Calculated properties

Mo2Se3S [#156], electrons | r²SCAN + spin-orbit coupling (remark: The undoped crystal's own electrons and holes change the coefficient by 10 μV/K or more up to 10¹⁹ per cm³ at 900 K, and the second set's often at heavier doping and lower temperature too. Those values hang on the gap, and on giving electrons and holes the same relaxation time. r2SCAN usually makes a gap too narrow. HSE06 gives these bands a gap of 1.19 eV) | Seebeck coefficient at 300 K (doping 1e+18 per cm³): -558 μV/K | Seebeck coefficient at 300 K (doping 1e+19 per cm³): -361 μV/K | Seebeck coefficient at 300 K (doping 1e+20 per cm³): -176 μV/K | Seebeck coefficient at 300 K (doping 1e+21 per cm³): -71 μV/K
V2O5 [#62] | r²SCAN+rVV10 | mean phonon frequency (V): 367 cm-1 | mean phonon frequency (O): 451 cm-1
Cu2(PO4)F [C2/c] | r2SCAN | highest phonon frequency: 1139 cm-1 | highest longitudinal phonon frequency at gamma: 1139 cm-1 | mean phonon frequency: 419 cm-1 | Debye temperature of the mean phonon frequency: 803 K | widest phonon gap: 292 cm-1 | zero point energy: 77.8 meV/atom
ScGa3N4 [Cm] | r2SCAN (remark: signs depend on the cell's orientation) | piezoelectric strain coefficient (d31): -2.8 pC/N | piezoelectric strain coefficient (d32): 1.2 pC/N | piezoelectric strain coefficient (d33): 1.2 pC/N | piezoelectric strain coefficient (d35): -1.2 pC/N
Ca2MgF6 [P42/mnm] | r2SCAN | vibrational free energy (50 K): 50 meV/atom | vibrational free energy (100 K): 48 meV/atom | vibrational free energy (200 K): 37 meV/atom | vibrational free energy (298 K): 16 meV/atom | vibrational free energy (600 K): -85 meV/atom | vibrational free energy (1000 K): -277 meV/atom
iodide sodalite (Al3Na4Si3O12I) | r2SCAN | nearest neighbours (Si–O): 1.62 Å | nearest neighbours (Al–O): 1.74 Å | nearest neighbours (Na–O): 2.34 Å | nearest neighbours (Na–I): 3.10 Å
ScYO2Te [#11], T = 300 K | r2SCAN | lattice thermal conductivity: 6.4 W/(m K) | isotopically pure lattice thermal conductivity: 6.5 W/(m K) | lattice thermal conductivity in 100 nm grains: 4.4 W/(m K) | lattice thermal diffusivity: 3.5 mm²/s | isochoric heat capacity: 1.86 MJ/(m³ K) | heat capacity weighted anharmonic linewidth percent of frequency: 1.6
CsNa2Be6B5O15 [#5] | r2SCAN | refractive indices for light polarised (at θ = 65° from z and φ = 180° from x): 1.536 | refractive indices for light polarised (along b): 1.543 | refractive indices for light polarised (at θ = 25° from z and φ = 0° from x): 1.582
CuNaO2 [#12] | r2SCAN | highest phonon frequency: 723 cm-1 | highest longitudinal phonon frequency at gamma: 723 cm-1 | mean phonon frequency: 346 cm-1 | Debye temperature of the mean phonon frequency: 663 K | widest phonon gap: 71 cm-1 | zero point energy: 64.3 meV/atom
AgC3N2H6S [P-1] | r²SCAN+rVV10 | vibrational free energy (50 K): 202 meV/atom | vibrational free energy (100 K): 199 meV/atom | vibrational free energy (200 K): 190 meV/atom | vibrational free energy (298 K): 177 meV/atom | vibrational free energy (600 K): 113 meV/atom | vibrational free energy (1000 K): -9 meV/atom
BaGeTeO6 [P312], at 300 K | r2SCAN | median speed (heat carriers along the worst direction): 1.9 km/s | median lifetime (heat carriers along the worst direction): 15 ps
PdK2Se2 [#71] | HSE06 + spin-orbit coupling | undoped Seebeck coefficient (900 K): -249 μV/K